Q: What does r2SCAN give for ordered Zr0.5Ti2.5S4 (Cmmm) ([001] axis strained uniaxially by +1.5%)?
A: The density of electronic states g(E) within roughly 0.4 eV on either side of the Fermi level is 0.724 states/eV per atom and the applied uniaxial stress (σ > 0 for tension) is 2.281 GPa.

Task: estimate the SCAN result for Ta2CrGe3C6 (P3m1) (in the Ta2TiGe3C6 lattice).
Answer: density of electronic states g(E) within roughly 0.4 eV on either side of the Fermi level 0.252 states/eV per atom, spin polarization near EF 1.51 % and largest local magnetic moment (spin contribution) 2.480 μB

Task: estimate the r²SCAN+rVV10 result for VMo2TaSe8 (P3m1).
Answer: density of electronic states g(E) within roughly 0.4 eV on either side of the Fermi level 0.199 states/eV per atom, spin polarization near EF -9.35 % and largest local magnetic moment (spin contribution) 1.139 μB

Q: What does PBEsol give for BaPd4O8 (R-3m) (remark: doubtful: a missing or small moment may come from starting with too little spin, or none)?
A: The density of electronic states g(E) within roughly 0.4 eV on either side of the Fermi level is 0.824 states/eV per atom.

Q: What does PBEsol give for Mg2NiAu3Zn10 (Cm)?
A: The density of electronic states g(E) within roughly 0.4 eV on either side of the Fermi level is 0.305 states/eV per atom.

Q: What does mBEEF give for Ru5Ni2Si2Ge2 (P3m1)?
A: The density of electronic states g(E) within roughly 0.4 eV on either side of the Fermi level is 0.698 states/eV per atom.

Task: estimate the PBEsol result for Ta6NbWC4N4 (Fmm2) (+2% uniaxial deformation along [010], cell otherwise fixed).
Answer: density of electronic states g(E) within roughly 0.4 eV on either side of the Fermi level 0.447 states/eV per atom, E(ε) − E(0) 7.736 meV per atom and applied uniaxial stress (σ > 0 for tension) 11.28 GPa

Task: estimate the HSE06 result for TaV2Rh3Ni6 (C2/m).
Answer: density of electronic states g(E) within roughly 0.4 eV on either side of the Fermi level 0.427 states/eV per atom

Q: What does AM05 give for Nb2CoAl4 (Cm) (FM)?
A: The density of electronic states g(E) within roughly 0.4 eV on either side of the Fermi level is 0.638 states/eV per atom, the spin polarization near EF is -4.73 % and the largest local magnetic moment (spin contribution) is 0.360 μB.

Q: What does SG4 give for La12Pb3Al (P4/mmm)?
A: The density of electronic states g(E) within roughly 0.4 eV on either side of the Fermi level is 1.249 states/eV per atom.

Task: estimate the PBEsol result for PtTeO (P4/mmm).
Answer: density of electronic states g(E) within roughly 0.4 eV on either side of the Fermi level 0.555 states/eV per atom, Hill shear modulus 40.30 GPa, Young's modulus E in the Hill approximation 110.7 GPa, frequency of the highest optical mode at Γ in the computed cell 322.9 cm^-1, νH 0.373 and polycrystalline longitudinal elastic wave velocity vl 4.250 km s⁻¹

Q: What does LDA give for CuBiTe (C2/c) (in the AuBiTe lattice) (remark: doubtful: it relaxed to a cell whose proportions differ from the given one's by over 8%)?
A: The density of electronic states g(E) within roughly 0.4 eV on either side of the Fermi level is 0.416 states/eV per atom.

Q: What does PBEsol give for FePtPd2 (P3m1) (all spins aligned parallel)?
A: The density of electronic states g(E) within roughly 0.4 eV on either side of the Fermi level is 0.983 states/eV per atom, the spin polarization near EF is -7.67 % and the largest local magnetic moment (spin contribution) is 2.907 μB.

Task: estimate the MS1 result for Pt6Te5S (R32) (in the Pd6Te5S lattice).
Answer: density of electronic states g(E) within roughly 0.4 eV on either side of the Fermi level 0.523 states/eV per atom

Task: estimate the r2SCAN result for TaCoIrAl5 (P1).
Answer: density of electronic states g(E) within roughly 0.4 eV on either side of the Fermi level 0.436 states/eV per atom and total energy with respect to the Pmm2-ordered phase 28.95 meV per atom

Task: estimate the HSE06 result for ZrSnSi6C4Ge4 (Amm2).
Answer: density of electronic states g(E) within roughly 0.4 eV on either side of the Fermi level 0.174 states/eV per atom

Q: What does PBEsol give for FeRuGa (Cm) (remark: not the ground state)?
A: The density of electronic states g(E) within roughly 0.4 eV on either side of the Fermi level is 0.871 states/eV per atom, the spin polarization near EF is 2.11 %, the largest local magnetic moment (spin contribution) is 2.299 μB and the total energy with respect to the Amm2-ordered phase is -20.02 meV per atom.

Task: estimate the HSE06 result for Hf3Zr2VN6 (P3m1) (biaxially strained by +1% in the (0001) plane).
Answer: density of electronic states g(E) within roughly 0.4 eV on either side of the Fermi level 0.287 states/eV per atom, E(ε) − E(0) 4.272 meV per atom and mean in-plane stress (negative in compression) 5.871 GPa

Task: estimate the LDA result for TaMo2O8 (P-3m1).
Answer: density of electronic states g(E) within roughly 0.4 eV on either side of the Fermi level 0.279 states/eV per atom

Task: estimate the PBEsol result for Sc6AlN7 (I4/mmm) (at 4.5 GPa).
Answer: density of electronic states g(E) within roughly 0.4 eV on either side of the Fermi level 0.035 states/eV per atom

Task: estimate the HSE06+D3(BJ) result for niobium ditelluride (NbTe2) (P-6m2) (-3% uniaxial deformation along [1-100], cell otherwise fixed).
Answer: density of electronic states g(E) within roughly 0.4 eV on either side of the Fermi level 0.576 states/eV per atom, E(ε) − E(0) 9.851 meV per atom and applied uniaxial stress (σ > 0 for tension) -4.456 GPa

Task: estimate the r2SCAN result for Zr4Mo4SiGe3 (Pm).
Answer: density of electronic states g(E) within roughly 0.4 eV on either side of the Fermi level 0.439 states/eV per atom, Hill shear modulus 99.04 GPa, Young's modulus E in the Hill approximation 251.2 GPa, νH 0.268, polycrystalline longitudinal elastic wave velocity vl 6.269 km s⁻¹ and S-wave velocity of the polycrystalline material 3.529 km s⁻¹

Task: estimate the TPSS result for Zr4Pt7Ge6 (Im-3m).
Answer: density of electronic states g(E) within roughly 0.4 eV on either side of the Fermi level 0.727 states/eV per atom

Q: What does r2SCAN give for Ca5Au2 (C2/c) ([010] axis strained uniaxially by -1.2%)?
A: The density of electronic states g(E) within roughly 0.4 eV on either side of the Fermi level is 0.782 states/eV per atom, the E(ε) − E(0) is 0.488 meV per atom and the applied uniaxial stress (σ > 0 for tension) is -0.344 GPa.

Q: What does r²SCAN+D3(BJ) give for Hf4Ni4BiSb3 (Amm2)?
A: The density of electronic states g(E) within roughly 0.4 eV on either side of the Fermi level is 0.559 states/eV per atom and the total energy with respect to the Fmm2-ordered phase is 2.764 meV per atom.

Task: estimate the r²SCAN+rVV10 result for W5CoRu5Pt (Imm2) (in the Nb5CoRu5Pt lattice).
Answer: density of electronic states g(E) within roughly 0.4 eV on either side of the Fermi level 0.838 states/eV per atom, spin polarization near EF 1.21 % and largest local magnetic moment (spin contribution) 1.804 μB

Task: estimate the PBEsol result for Nb3Ru6AlNi2 (Immm).
Answer: density of electronic states g(E) within roughly 0.4 eV on either side of the Fermi level 1.081 states/eV per atom

Task: estimate the HISS result for Cr8N (P42/mnm) (in the V8N lattice).
Answer: density of electronic states g(E) within roughly 0.4 eV on either side of the Fermi level 0.526 states/eV per atom

Task: estimate the PBEsol result for Y4Au4SiGe3 (Cm) (+1.2% biaxial strain in the (010) plane).
Answer: density of electronic states g(E) within roughly 0.4 eV on either side of the Fermi level 0.389 states/eV per atom, E(ε) − E(0) 2.814 meV per atom and mean in-plane stress (negative in compression) 1.830 GPa

Task: estimate the TPSS result for Hf2ZrW3N6 (P-62m).
Answer: density of electronic states g(E) within roughly 0.4 eV on either side of the Fermi level 0.216 states/eV per atom

Q: What does HSE06 give for Zn6InO8 (Fm-3m) (remark: doubtful: the average over energy may be far from the value at the Fermi level itself, and can even change the other way)?
A: The density of electronic states g(E) within roughly 0.4 eV on either side of the Fermi level is 0.255 states/eV per atom.

Task: estimate the rev-vdW-DF2 result for LuSe5 (Cmcm).
Answer: density of electronic states g(E) within roughly 0.4 eV on either side of the Fermi level 0.515 states/eV per atom